First-principles data

a proton bound to N at the 180° domain wall on (21-30) in wurtzite AlN, an IDB* with a kink every 2½ cells, whose step moves those kinks, charge +1, one defect per 123 Å² of wall by r²SCAN+rVV10 (remark: not checked against measurements; uncorrected for its images' field, which can attract the wall) → binding energy of the defect to the domain wall, positive for attraction 0.553 eV, magnitude of ΔE between the domains on either side of the wall 0.000 eV
clean rutile SnO$_{2}$(110) surface, ligand transfer O* + Htfac → O-H* + tfac* (tfac = trifluoroacetylacetonate), which hands tfac to a top Sn atom (originally bonded to 5 O), 1.29 nm^2 surface supercell by HSE06-D3(BJ)//r²SCAN+rVV10 (remark: not checked against measurements; sensitive to the slab's thickness) → adsorption energy before reaction (negative if bound) -1.75 eV, reaction energy from the separated reactants to the product -3.07 eV
AbbA BccB stacking configuration of a parallel GaS bilayer, under 1 GPa of vertical compressive stress, atomic planes lettered upward, capitals mark anions by rev-vdW-DF2 with spin-orbit coupling (remark: not checked against measurements) → avg. ESP at upper-layer atoms minus avg. ESP at lower-layer atoms -23.2 mV
O-site F dopant in amorphous InGaZnO (In/Ga/Zn = 2/1/3), O site with Ga–O = 1.87 Å and Zn–O = 1.97, 2.02, 2.20 Å before defect formation by DD-PBE0 (remark: a learned potential made the glass; not checked against measurements; one site in one model) → Fermi level, counted upwards from the conduction band minimum, at which the ion takes two electrons and parts into a neutral O vacancy and a distant ion (charge +1) 0.63 eV